DFT results

Crystal	Symmetry	System	Method	Remark	Result
ordered SrHf0.5Ti0.5O3	P4/mmm, No. 123	(001) in-plane biaxial strain of +2%	PBEsol	-	unit-cell parameter a 5.753 angstrom; length of lattice vector c 3.982 angstrom; D_calc 6.270 g/cm3; average distance from each atom to its closest neighbor 2.158 angstrom; d_min(O–first shell) 1.983 angstrom; maximum first-shell O–neighbour separation r_max 2.085 angstrom
ordered Ca0.5Sr0.5SnO3	P4/mmm, No. 123	-	PBEsol	-	unit-cell parameter a 5.719 angstrom; length of lattice vector c 4.042 angstrom; D_calc 5.791 g/cm3; average distance from each atom to its closest neighbor 2.188 angstrom
ordered PdNi3Ge3.5Si0.5	Pm, No. 6	(001) in-plane biaxial strain of -0.5%	r²SCAN	-	unit-cell parameter a 5.411 angstrom; unit-cell parameter b 3.431 angstrom; length of lattice vector c 11.87 angstrom; D_calc 8.302 g/cm3; average distance from each atom to its closest neighbor 2.348 angstrom; d_min(Ni–first shell) 2.231 angstrom
Ag1 Cs2 F6 Y1	I4/mmm, No. 139	-	LDA	-	unit-cell parameter a 6.345 angstrom; length of lattice vector c 8.972 angstrom; D_calc 5.301 g/cm3; average distance from each atom to its closest neighbor 2.362 angstrom
Al1 As1 Ga2 Sb2	Imm2, No. 44	(001) in-plane biaxial strain of -2%	r²SCAN	-	unit-cell parameter a 4.154 angstrom; unit-cell parameter b 4.162 angstrom; length of lattice vector c 18.23 angstrom; D_calc 5.108 g/cm3; average distance from each atom to its closest neighbor 2.552 angstrom; d_min(Ga–first shell) 2.502 angstrom
Pb2HgSe3	P-3m1	at 1.5 GPa	PBE	-	unit-cell parameter a 4.280 angstrom; length of lattice vector c 10.29 angstrom; D_calc 8.665 g/cm3; average distance from each atom to its closest neighbor 2.985 angstrom; d_min(Se–first shell) 2.913 angstrom; maximum first-shell Se–neighbour separation r_max 3.059 angstrom
MgZnIr4O8	F-43m	-	PBEsol	doubtful	unit-cell parameter a 8.628 angstrom; average nearest-neighbor distance at the 6-coordinate Ir site 2.062 angstrom
Gd1 Ge2 Y1	Amm2, No. 38	(100) in-plane biaxial strain of +0.5%	PBEsol	-	unit-cell parameter a 3.908 angstrom; unit-cell parameter b 4.295 angstrom; length of lattice vector c 10.72 angstrom; D_calc 7.227 g/cm3; average distance from each atom to its closest neighbor 2.807 angstrom; d_min(Gd–first shell) 2.964 angstrom